Task: estimate the DFT-r2SCAN result for Pb2(CN2)Cl2 (C2/m).
Answer: hole mass 2° off the a-axis 0.32 m_e, mh* along b 1.3 m_e and effective hole mass along a direction tilted 2° from the normal to the a–b plane 2.2 m_e

Q: What does DFT-r2SCAN give for PuSbO5 (C2/c)?
A: The effective hole mass along a direction tilted 4° from the normal to the a–b plane is 43 m_e.

Q: What does r²SCAN+rVV10 give for C10H10O2S2 (C2/c)?
A: The hole mass 15° off the a-axis is 6.0 m_e, the mh* along b is 16 m_e and the effective hole mass along a direction tilted 15° from the normal to the a–b plane is 25 m_e.

Q: What does r²SCAN+U give for Ag2VO(P2O7) (P21/c)?
A: The m* of holes at 2° from the c-axis is 2.9 m_e and the hole effective mass at 2 degrees from the direction perpendicular to the bc plane is 27 m_e.

Q: What does DFT-r2SCAN give for Cs2KNaH4 (P2/m)?
A: The effective hole mass along a direction tilted 14° from the normal to the a–b plane is 0.91 m_e, the mh* along b is 1.6 m_e and the hole mass 14° off the a-axis is 2.3 m_e.

Task: estimate the DFT-r2SCAN result for CsRbGa2H8 (R-3m).
Answer: effective mass of holes in the a–b plane 3.3 m_e and c-axis hole effective mass 3.5 m_e

Q: What does DFT-r2SCAN give for Rb3B6O10Cl (R3m)?
A: The effective mass of holes in the a–b plane is 8.6 m_e and the c-axis hole effective mass is 20 m_e.

Q: What does r²SCAN+rVV10 give for Tl2Cd(TeO3)2 (C2/m)?
A: The mh* (⊥ ab plane) is 0.71 m_e, the mh* along b is 2.1 m_e and the mh* (∥ a) is 3.9 m_e.

Task: estimate the r²SCAN+rVV10 result for AlGeTe (R-3m).
Answer: effective mass of holes in the a–b plane 1.1 m_e and c-axis hole effective mass 0.15 m_e

Q: What does DFT-r2SCAN give for Li3Sc2(PO4)3 (P21/c)?
A: The hole mass 16° off the a-axis is 3.1 m_e, the mh* along b is 5.8 m_e and the effective hole mass along a direction tilted 16° from the normal to the a–b plane is 6.8 m_e.

Task: estimate the r²SCAN+rVV10 result for InGeTe3 (P-31m).
Answer: effective mass of holes in the a–b plane 0.43 m_e and c-axis hole effective mass 0.79 m_e

Task: estimate the r²SCAN+U result for FrFeF6 (R-3m).
Answer: effective mass of holes in the a–b plane 21 m_e and c-axis hole effective mass 33 m_e